* Ge3SbI5 (P3m1): r2SCAN+rVV10 formation energy -0.21 eV/atom
* Rh6TiV (Fm-3m): DFT (r2SCAN) net magnetic moment 0.00 μB/atom
* AsCCrTa2 (Cmcm): DFT (r2SCAN) largest atomic moment 2.16 μB, magnetisation 0.00 T, size of the spin polarisation at Fermi level 0.0 %, lead of parallel spins over the best other order -85 meV per magnetic atom
* scheelite-type O4ScV: DFT (r2SCAN) shear modulus 52 GPa, Young's modulus 143 GPa
* WMoBr6 (P-31m): r2SCAN+U+rVV10 density 5.29 g/cm³, energy above competing phases 15 meV/atom
* Cl8Li4Ti3 (R3m): DFT (r2SCAN) largest atomic moment 1.44 μB, magnetisation 0.00 T
* Ca2ZnGe (P21/m): DFT (r2SCAN) density 3.63 g/cm³, energy above competing phases 32 meV/atom, cohesive energy 2.94 eV/atom, states at Fermi level 0.07 per eV per atom
* B2InTi2 (P-6m2): DFT (r2SCAN) calculated band gap 0.00 eV
* KVCl3 (P-1): r2SCAN+U net magnetic moment 0.00 μB/atom
* LaB3C3 (Pm-3n), start: r²SCAN: GW (G₀W₀@r2SCAN) calculated band gap 1.29 eV
* Cu2GeLi (Fm-3m): DFT (PBE) net magnetic moment 0.00 μB/atom
* RaBa2Cl6 (P-3m1): r2SCAN+rVV10 volume 33.1 Å³/atom